DFT results

[r2SCAN] interstitial N at the coincidence interface of Pnma NiSi(010) with Ta-terminated WC-type TaN(0001), Γ = 1/1.42 atoms/nm², 5:19 interface supercell, twisted by 7.4°, TaN lattice strained 3.5% and -3% (remark: not checked against measurements; an idealized interface, with no sites tried inside the TaN; the host has moments that may be an artifact; the conductor would break within itself first): free-surface segregation energy from an interstitial site in bulk NiSi (negative if bound) (solute on the TaN fracture surface) = -4.70 eV